DFT results

With r2SCAN, we obtain for monoclinic CaHf3N5Sc in C2/m a shear modulus μ of 169 GPa and a Young's modulus (Y) of 404 GPa.

Calculations on a neutral Ti vacancy defect in orthorhombic AlRu6Si2Ti3 in Fddd with r2SCAN yield a net magnetic moment of the vacancy supercell relative to the pristine supercell of 0.00 μB.

With r2SCAN, we obtain for rhombohedral Ge3ThY3 in R3c a shear modulus μ of 38 GPa and a Young's modulus (Y) of 97 GPa.

Calculations on the tetragonal As2Ir2Sr(105) surface in I4/mmm with r2SCAN yield a surface energy γ of 0.66 J/m².

Calculations on CuSbS in Pnma with HSE06 yield a theoretical band gap of 0.62 eV.

With r2SCAN, we obtain for Ni3Pt2 in R-3m a volume of 12.9 Å^3/atom.

With the study of adsorption in HSE06 (starting from r2SCAN's structures), we obtain for the orthorhombic Ge4Hf5(101) surface in Pnma a DFT-HSE06 adsorption energy of atomic hydrogen of -1.29 eV.

Calculations on monoclinic Be2CuHgInTe5 in P2_1 with HSE06 yield a volume of 27.7 Å^3/atom.

With r2SCAN, we obtain for tetragonal CuLa4Sb4 in P4_2/nmc a volume of 31.8 Å^3/atom.

Calculations on the tetragonal SiTa2(001) surface in I4/mcm with r2SCAN yield a workfunction of 4.55 eV.

Calculations on orthorhombic GeMnO12Ti4 in Cmmm with r2SCAN+U yield a K_0 of 238 GPa.

Calculations on hexagonal CrN2Ta in P6_3/mmc with r2SCAN yield a crystal density of 11.05 g/cm3, a formation energy ΔE_cp relative to the most competing phases of 39 meV per atom, an atomisation energy per atom of 6.31 eV per atom and a DOS at the Fermi level of 0.06 per eV per atom.